Computed values

crystal & system & functional & remark & result \\
\hline
clean molybdenum (110) surface & reaction MoCl5 → MoCl4* + Cl* at a full inhibitor layer of benzaldehyde (bound by benzaldehyde → C7H5O* + ½ H2; 2.0 per nm²), lateral cell area: 1.54 nm² & optB88-vdW//r2SCAN+rVV10 & not checked against measurements; other bonds change too; the inhibitors move aside, over an unknown barrier & ΔE, separated reactants → adsorbed products -4.72 eV \\
*CH$_3$CH$_2$CH$_2$C → *CH$_3$CH$_2$CHC + *H over Ru(10-15) & - & RPBE//rev-vdW-DF2 & not checked against measurements & reaction energy E$_{rxn}$, non-interacting separate adsorbates -0.34 eV \\